## amorphous InGaZnO4 with a low mass density of 5.24 g cm⁻³, In atom (with a share of the trapped electrons; neighbours O at 2.10, 2.14, 2.16 and 2.55 Å; nearest metal Ga at 2.70 Å; 3.01 Å from the defect) at interstitial H (charge -1; as a hydroxyl; nearest metals Zn at 2.4 Å, Zn at 2.4 Å, Ga at 2.7 Å, In at 3.0 Å and Zn at 3.4 Å)
LAK on r2SCAN geometries results
remark: such values missed their lab check, which had only other elements; a learned potential made the glass; metals trap two of the electrons, and in HSE06 such forms are almost never as stable as charge +1; includes a lasting rearrangement of the glass
quadrupole coupling C_Q of ¹¹⁵In: -315 MHz
field-gradient asymmetry η: 0.23